Computed values

r2SCAN+D3(BJ) run on rhombohedral tantalum(IV) selenide (R-3m), +2.25% shear strain between [1-100] and [11-20] finished: density of states within about 0.2 eV of the Fermi energy = 0.534 states/eV per atom, average Fermi velocity = 5.046 10⁵ m/s, strain energy per atom = 2.005 meV/atom, shear stress σ_s = 1.245 GPa
r2SCAN run on orthorhombic Ir5 Mo1 (Cmmm) finished: density = 20.36 g/cm³, mean nearest-neighbour distance = 2.689 Å, a = 3.859 Å, b-axis lattice constant = 11.54 Å, lattice parameter c = 3.874 Å, mean distance d_avg of the 12 nearest atoms from the Mo site = 2.710 Å
WC run on tetragonal B1 Ga1 Li2 S4 (I-4) finished: calculated VBM–CBM gap = 2.9 eV
PBEsol run on tetragonal Ga1 In1 Pt5 (P4/mmm) (remark: without LO-TO splitting) finished: highest phonon wavenumber at q = 0 (without LO–TO splitting) = 248 cm^-1
v2-sregTM run on Ge4S3Se3Te2 (P3m1) finished: density of states within about 0.4 eV of the Fermi energy = 0.423 states/eV per atom
PBE0 run on tetragonal ordered Hg0.5Zn0.5SnSb2 (I-4), +4.5% shear strain between [110] and [001] (remark: doubtful: the k-mesh, or the interpolation on it, may be too coarse) finished: calculated E_g^dir = 0.598 eV
PBEsol run on rhombohedral C4 Ta1 Ti7 (R3m) (remark: doubtful) finished: phonon contribution to the basal-plane electrical resistivity at room temperature = 58.98 micro-ohm cm, 300 K lattice-scattering resistivity along c = 67.41 micro-ohm cm, dimensionless electron–phonon coupling λ_el-ph = 0.483, electron mean free path (EMFP) at room temperature = 6.665 nm
PBEsol run on rhombohedral Al1 B6 Ga2 (R-3m) finished: bulk modulus B = 173 GPa
PBEsol run on orthorhombic ordered AlSnSe1.5S0.5 (Fmm2) finished: density of states within about 0.2 eV of the Fermi energy = 0.273 states/eV per atom
HSE06 run on rhombohedral Cl6 Li1 Ru1 (R-3) (remark: not the ground state) finished: calculated VBM–CBM gap = 1.5 eV
r2SCAN run on trigonal Ca1 Hg2 S4 Zn1 (P3m1) finished: cell volume per atom = 26 A^3/atom
PBEsol run on monoclinic Ga4 S2 Se3 (C2/m) finished: bulk modulus B = 56 GPa
r2SCAN+rVV10 run on trigonal C4 Nb2 Ta1 Ti1 (P3m1) finished: cell volume per atom = 13 A^3/atom
r2SCAN run on tetragonal ordered W0.5Mo0.5Pt (I4/mmm) finished: cell volume per atom = 15 A^3/atom
HSE06 run on Hf4ZrN4 (I4/m) finished: enthalpy of formation = -1.6 eV per atom
PBEsol run on trigonal ordered Hg0.25Cd0.75S0.5Te0.5 (P3m1) finished: VRH shear modulus G = 13.94 GPa, VRH-averaged elastic modulus E = 38.17 GPa, c11 = 67.81 GPa, c12 = 40.73 GPa, c13 = 34.58 GPa, c33 = 80.55 GPa
PBEsol run on monoclinic Ge1 S3 Se1 Zn2 (Cm) finished: hole conductivity effective mass (directional harmonic mean) = 0.692 m_e, VRH shear modulus G = 25.46 GPa, VRH-averaged elastic modulus E = 63.90 GPa, Poisson's ratio (Hill) = 0.255, aggregate compressional wave velocity V_P = 4.298 km/s
PBEsol run on cubic Cr1 Fe1 Ta2 (Fm-3m), +2% biaxial strain in the (001) plane finished: cell volume per atom = 14 A^3/atom
r2SCAN run on cubic titanium disulphide, -0.75% biaxial strain in the (110) plane finished: strain energy per atom = 0.783 meV/atom, avg. in-plane stress (+ = tension) = -0.878 GPa
MS2 run on monoclinic ordered CsBeBr2.5Cl0.5 (Cm) (remark: doubtful: it includes the strain energy of another functional's geometry) finished: enthalpy of formation = -1.6 eV per atom
HSE06 run on Zn2GeTe4 (I-42m) finished: cell volume per atom = 31 A^3/atom
PBEsol run on tetragonal Au1 Zr4 (I4/mmm) finished: bulk modulus B = 114 GPa
PET-OMat-S (machine-learned potential) run on RbLiSe (P4/nmm) finished: mean phonon thermal conductivity κ_ph at a temperature of 300 K = 1.538 W/m-K, in-plane (⊥ c) lattice thermal conductivity at room temperature = 1.835 W/m-K, κ_L,c(300 K) = 0.946 W/m-K, average lattice thermal conductivity of the isotopically pure crystal at room temperature = 1.563 W/m-K
PBEsol run on InGa3Al2P6 (Pmm2) finished: calculated E_g^dir = 1.290 eV